{"compound": "clean m-ZrO₂(1̄11)", "system": "C atom (in C5H7O2; bonded to O and 2 C; one of 2 alike) of reacted acetylacetone (enol) (split into C5H7O2 (on Zr) and H (on O)), surface coverage 0.75 nm⁻²", "method": "r²SCAN ΔSCF on r²SCAN+rVV10 geometries", "remark": "not checked against measurements; other products may be lower", "core-electron binding-energy shift of C 1s relative to C bonded to O and 2 C in Hacac vapour, C–O 1.25 Å, C–C 1.43 to 1.50 Å [eV]": -0.72, "initial-state part of the C 1s shift (relative to C bonded to O and 2 C in gaseous Hacac, C-O 1.25 Å, C-C 1.43 to 1.50 Å) [eV]": 0.70, "final-state (screening) part of the C 1s shift (relative to C bonded to O and 2 C in gaseous Hacac, C-O 1.25 Å, C-C 1.43 to 1.50 Å) [eV]": -1.42}
{"compound": "gaseous TiCl2Br", "system": "name: bromodichlorotitanium", "method": "binary-encounter-Bethe (BEB) theory on G0W0 levels//ωB97X-D3(BJ)", "remark": "not checked against measurements", "peak electron-impact total ionization cross section (TICS) [Å²]": 14.3, "energy of the electron-impact ionisation cross-section maximum [eV]": 68}
{"compound": "gas-phase dissociative ionization e⁻ + ZnMe2(NHMe2) → ZnMe2 + HNMe2⁺ + 2 e⁻", "method": "CCSD(T)//ωB97X-D3(BJ)", "remark": "not checked against measurements", "reaction threshold energy from thermochemistry at 0 K [eV]": 8.78}
{"compound": "BF₃ adsorbed on monolayer WS₂ (freestanding)", "system": "associative (non-dissociative) adsorption at 0.72 nm⁻²", "method": "r²SCAN+rVV10", "E_def(surface) [eV]": 0.00, "adsorbate strain energy (distortion/interaction analysis) [eV]": 0.01, "interaction energy of the strained adsorbate and surface in the distortion/interaction analysis [eV]": -0.27, "ΔEc,nl on adsorption (nonlocal dispersion term) [eV]": -0.15, "adsorption ΔZPE [eV]": 0.01, "highest harmonic wavenumber of the adsorbate [cm-1]": 1438}
{"compound": "wurtzite AlN", "space_group": "P6₃mc", "system": "N vacancy neighboring Zr substituting for Al, charge 0, spin 1, about Cs symmetry, nucleus: N with 4 Al at 1.87 to 1.91 Å, 3.56 Å from the atom with the most spin, mean of 2 alike", "method": "HSE06", "remark": "the sign means little, as η is near 1", "e²Qq/h (¹⁴N) [MHz]": -0.15, "EFG asymmetry parameter η": 0.98}
{"compound": "α-Al2O3", "space_group": "R-3c", "system": "Ca on Al's site next to a vacancy of O, charge +2, spin 1/2, about C1 symmetry, nucleus: Al with 6 O at 1.83 to 1.97 Å, 1.89 Å from the atom with the most spin", "method": "HSE06", "²⁷Al quadrupolar coupling constant [MHz]": -2.24, "EFG asymmetry parameter η": 0.34, "atomic spin population (Voronoi partitioning) [electrons]": -0.008, "PAW-sphere s spin population of the atom [electrons]": -0.003, "integrated p spin density inside the atomic PAW sphere [electrons]": -0.005, "d-projected spin magnetization within the atom's PAW sphere [electrons]": -0.001}
{"compound": "beta-Si3N4", "space_group": "P63/m", "system": "interstitial Pt, neutral, 1e20 defects/cm³, averaged over directions", "method": "r²SCAN + T-matrix and Boltzmann transport", "remark": "this method missed its lab check; may not be converged in the phonon mesh; the change in the bonds probably reaches beyond the atoms calculated; this method makes the pure crystal's conductivity far too high", "additional thermal resistivity at 300 K [m K/kW]": 4.8}
{"compound": "baddeleyite-type HfO₂", "system": "Zr substituting for Hf neighboring Sc substituting for Hf, charge +1, spin 1, about C1 symmetry, nucleus: O with 2 Hf at 2.16 to 2.26 Å and 1 Sc at 2.19 Å, 2.73 Å from the atom with the most spin", "method": "r²SCAN on HSE06 geometries", "remark": "in a test radical the isotropic part was over 25% off the all-electron value", "¹⁷O isotropic hyperfine coupling constant [MHz]": -44.7, "anisotropic part b of the ¹⁷O hyperfine interaction (A∥ = a_iso + 2b) [MHz]": -48.2}
{"compound": "MgZn3Se4", "space_group": "P-43m", "system": "P on Se's site, an ordered alloy", "method": "DD-RSH-CAM", "remark": "a further charge may be stable; this method missed its lab check", "lowest stable charge state [e]": -1}
{"compound": "W", "space_group": "Im-3m", "system": "interstitial C at the ⟨100⟩ edge dislocation, Burgers vector ⟨100⟩, line along ⟨011⟩, glide plane (011), one defect per 8.9 Å of line", "method": "PBEsol", "distance between C and its closest neighboring atom at the core [angstrom]": 2.09, "Löwdin atomic charge of C at the dislocation core [e]": -0.74, "lowest-energy site to core center distance [angstrom]": 3.3, "excess Voronoi cell volume at its preferred segregation site in the solute-free core [%]": 15.0}
{"compound": "the aqueous cleavage of the Si-B bond of SiF3-BH3⁻ (a cluster model of boron-doped silicon) by HF", "system": "3 further explicit waters, etchant at 1 mol/L, associative path", "method": "ωB97M-V/SMD//B3LYP-D4", "remark": "this method missed its lab check; the change with temperature is unreliable", "effective activation Gibbs energy at 80 °C (maximum rise above the lowest preceding minimum, reactants included) [kJ/mol]": 129.4, "log10(k_Eyring/s⁻¹) per bond at 80 °C with 1 mol/L etchant": -6.3}
{"compound": "Cu(111) (clean surface)", "system": "C atom (bonded to 3 H and O; C-O 1.40 Å) of intact adsorbed Al(OMe)3, surface coverage 1.14 nm⁻²", "method": "r²SCAN ΔSCF on r²SCAN+rVV10 geometries", "remark": "its lab check passed, but had no case like this", "binding energy of the C 1s photoemission line (zero at the Fermi level, calibrated using one measured line) [eV]": 285.75}
{"compound": "gaseous InCl3(NHMe2)", "system": "name: trichloro(dimethylamine)indium", "method": "G0W0@ωB97X-D3(BJ)//ωB97X-D3(BJ)", "remark": "not checked against measurements", "ionization energy of occupied level 14, counted from the highest, degenerate levels grouped [eV]": 24.2, "ionization energy of occupied level 15, counted from the highest, degenerate levels grouped [eV]": 24.4, "ionization energy of occupied level 16, counted from the highest, degenerate levels grouped [eV]": 25.3, "ionization energy of occupied level 17, counted from the highest, degenerate levels grouped [eV]": 25.5, "ionization energy of occupied level 18, counted from the highest, degenerate levels grouped [eV]": 25.7, "ionization energy of occupied level 19, counted from the highest, degenerate levels grouped [eV]": 30.3}
{"compound": "the reaction Ru(acac)2(CO)2* + O* → Ru(acac)2(CO)* + CO2* on Ru(10-11)", "system": "acac: acetylacetonate", "method": "harmonic transition-state theory on RPBE//rev-vdW-DF2", "remark": "the barrier may be far too high, as the path may not begin at the reactant's lowest pose; only an estimate, as no saddle converged", "lg(kf/s⁻¹) at 200 °C, site-normalised, unit coverages": -3.2, "lg(kf/s⁻¹) at 300 °C, site-normalised, unit coverages": -0.2, "lg(kf/s⁻¹) at 400 °C, site-normalised, unit coverages": 1.9, "log10 of the reverse reaction rate per site in s⁻¹ at unit coverages and 300 °C": 4.1}
{"compound": "quartz (SiO₂)", "space_group": "P3₂21", "system": "interstitial Na neighboring Al substituting for Si, charge -1, spin 1/2, about C1 symmetry, nucleus: Na with 6 O at 2.19 to 2.43 Å, part of the defect, 2.7 Å from the atom with the most spin", "method": "DD-PBE0 on HSE06 geometries", "remark": "this charge is never the stable one; the isotropic part lacks core polarization", "²³Na isotropic hyperfine coupling constant [MHz]": 6.37, "anisotropic ²³Na hyperfine constant b (A∥ = a + 2b) [MHz]": 0.46}
{"compound": "InGaZnO₄ in a low-density amorphous state at 4.75 g/cm³", "system": "Zn atom (bonded to 3 O and 1 H; to 4 O without the defect; 1.90 Å from the defect) at an O vacancy holding two H (charge 0; as two H on metals; the missing O was bonded to 1 In and 3 Zn; nearest metals Zn at 1.8 Å, In at 1.9 Å, Zn at 2.0 Å, Zn at 3.2 Å and Zn at 3.2 Å)", "method": "LAK on r²SCAN geometries", "remark": "such values missed their lab check; a learned potential made the glass; includes a lasting rearrangement of the glass", "zinc-67 quadrupolar coupling C_Q [MHz]": -41.0}
{"compound": "amorphous indium-gallium oxide (1:1 In:Ga)", "system": "Ga atom (bonded to 4 O; 3.55 Å from the defect) at an O vacancy (charge +2; the missing O was bonded to 1 In and 2 Ga; nearest metals Ga at 2.2 Å, Ga at 2.3 Å, In at 2.5 Å, Ga at 2.8 Å and Ga at 3.6 Å)", "method": "HSE06 on r²SCAN geometries", "remark": "such values missed their lab check; a learned potential made the glass", "⁷¹Ga quadrupolar coupling constant C_Q [MHz]": 14.9}
{"compound": "single Pb atom adsorbed on clean RuAl(110)", "method": "transition-state theory on r²SCAN+rVV10 with rev-vdW-DF2's prefactor", "remark": "this method missed its lab check on barriers; the program warned about an electronic state; the slab's magnetism may be an artefact", "jump rate per path in the next-easiest direction after the easiest at 25 °C [s⁻¹]": 560, "jump rate per path in the next-easiest direction after the easiest at 100 °C [s⁻¹]": 51000, "jump rate per path in the next-easiest direction after the easiest at 250 °C [s⁻¹]": 8.7e+06, "jump rate per path in the next-easiest direction after the easiest at 400 °C [s⁻¹]": 1.5e+08}
{"compound": "interstitial H in amorphous In-Ga-Zn-O with an In:Ga:Zn atomic ratio of 3:1:1", "system": "number of atoms: 168, sample index: 2, Fermi level: CBM, reference: ½H₂", "method": "HISS", "remark": "a learned potential made the glass; the activation energy is too high, to judge by measurements", "formation energy of the most stable site plus percolation barrier for migration, charge +1 [eV]": 0.33}
{"compound": "SiHCl₃* → SiCl₃* + H* on CsCl-type RuSi(110), Ru/Si termination, 2.1 C(CH2)3 per nm² precoverage", "system": "0.97 nm² cell, tmm: trimethylenemethane", "method": "optB88-vdW//rev-vdW-DF2", "remark": "the same calculation in rev-vdW-DF2 missed its lab check on clean surfaces' barriers; a lower path may have been missed; any barrier to entering the layer is left out", "energy of the activated complex relative to the reactant in the gas phase [eV]": -0.45}
{"compound": "CH₂CCH* → CHCCH* + H* on Rh(100)", "method": "optB88-vdW//rev-vdW-DF2", "remark": "not checked against measurements", "surface reaction energy ΔE, each adsorbate in its own cell [eV]": 0.29}
{"compound": "amorphous indium-gallium oxide (2:1 In:Ga)", "system": "In atom (bonded to 6 O; to 5 O without the defect; 2.53 Å from the defect) at interstitial H (charge +1; as a hydroxyl; nearest metals In at 2.5 Å, In at 2.5 Å, In at 2.8 Å, In at 3.0 Å and In at 3.1 Å)", "method": "HSE06 on r²SCAN geometries", "remark": "such values missed their lab check, which had only other elements; a learned potential made the glass", "¹¹⁵In C_Q [MHz]": 297}
{"compound": "F-decorated V_N near the interface between Si₃N₄ and the polar GaN surfaces", "system": "1.4 Å inside GaN from interface 1, Si₃N₄/GaN on the (0001) Ga face", "method": "HSE06", "remark": "one site in one model; this method missed its lab check", "isotropic Ga-69 hyperfine coupling constant of the atom with the largest spin density, charge state +1 [MHz]": 1674.4}
{"compound": "Al1 Sc1", "space_group": "Pm3̄m", "system": "interstitial B, energetically preferred site, B with 2 Al and 4 Sc neighbors", "method": "r2SCAN", "lowest of the three local vibrational mode energies of B (host atoms fixed) [meV]": 64, "B vibrational energy ħω (middle of three modes, frozen host lattice) [meV]": 64, "highest B vibrational frequency ħω in the rigid-lattice approximation [meV]": 101}
{"compound": "Ni1 Si1", "space_group": "Pnma", "system": "interstitial Ir", "method": "RPBE on r²SCAN geometries", "remark": "not checked against measurements; it pushes an atom of Ni off its site", "solution energy of Ir relative to bulk Ir [eV]": 0.16}
{"compound": "aqueous In-As scission with HF as the etching species (In(OH)₂(H₂O)-AsH₂ cluster for InAs)", "system": "extra explicit H2O: 6, etchant: 1 mol/L, path: alternative to lowest found, mechanism: metal binds incoming group first", "method": "PBE0-D3(BJ)/SMD//B3LYP-D4", "remark": "this method missed its lab check; rough, as a constrained structure stands in for a saddle; the metal has fewer neighbors than in many solids, so may react far more easily than its film; the metal may hold too few waters; ωB97M-V's barriers on metals are below measured ones", "effective activation Gibbs energy at 25 °C (maximum rise above the lowest preceding minimum, reactants included) [kJ/mol]": 82.6}
{"compound": "solid Fe(C16H21N) (C16H21N has SMILES CCCCN(Cc1ccc[cH-]1)C[c-]1cccc1)", "system": "crystalline molecular solid, P21/c symmetry, primitive-cell Z = 4", "method": "rev-vdW-DF2", "volumetric mass density [g/cc]": 1.408, "lattice parameter along the unique axis [angstrom]": 20.366}
{"compound": "amorphous indium-zinc oxide (2:1 In:Zn)", "system": "O atom (bonded to 4 In; 2.74 Å from the defect) at an O vacancy (charge +2; the missing O was bonded to 3 In; nearest metals In at 2.0 Å, In at 2.5 Å, In at 3.4 Å, In at 3.5 Å and In at 3.7 Å)", "method": "LAK on r²SCAN geometries", "remark": "such values missed their lab check; a learned potential made the glass", "C_Q (e²qQ/h) of ¹⁷O [MHz]": 1.61}
{"compound": "(La, Ta)-codoped t-Hf₀.₅Zr₀.₅O₂ (P42/nmc) with dopants on 6.25% and 6.25% of cation sites, respectively", "system": "polar-phase (001) in-plane lattice, ε∥ = -2%, this phase in its lowest-energy epitaxial orientation, single quasirandom Hf₁₄Zr₁₄La₂Ta₂O₆₄ supercell", "method": "r²SCAN+rVV10", "effective coordination of Zr atoms": 6.6}
{"compound": "N1 Ta1", "space_group": "P6̄m2", "system": "Ga diffusion via vacancies, substitutional on the N site, paired with V_N", "method": "r2SCAN", "remark": "not checked against measurements; activation energies built on it missed their lab check", "barrier to migration parallel to the (001) plane [eV]": 4.27, "upper bound on the 3D migration barrier [eV]": 6.11, "highest saddle-point energy for solute jumps, relative to the most stable solute–vacancy pair [eV]": 2.37}
{"compound": "amorphous gallium-zinc oxide (2:1 Ga:Zn)", "system": "O atom (bonded to 3 Ga; 3.25 Å from the defect) at an O vacancy holding one H (charge +1; as H on metal; the missing O was bonded to 2 Ga and 1 Zn; nearest metals Ga at 1.6 Å, Zn at 1.9 Å, Ga at 2.1 Å, Zn at 3.4 Å and Zn at 3.7 Å)", "method": "LAK on r²SCAN geometries", "remark": "such values missed their lab check; a learned potential made the glass", "C_Q (e²qQ/h) of ¹⁷O [MHz]": 3.37}
{"compound": "AlP (F-43m) with S on 6.25% of the P sites (1.5×10²¹ cm⁻³)", "system": "periodic array of neutral dopants, at the undoped r2SCAN lattice, no spin-orbit coupling", "method": "HSE06 on r²SCAN geometries", "remark": "not checked against measurements", "folding-corrected band slope dE/dk at the Fermi surface relative to the undoped band's": 1.03, "spectral weight of the band crossing EF after unfolding [%]": 95, "proportion of the band's wavefunction weight on S sites at E = EF [%]": 4.2, "band weight on replaced host atom (undoped, at FS) [%]": 2.6}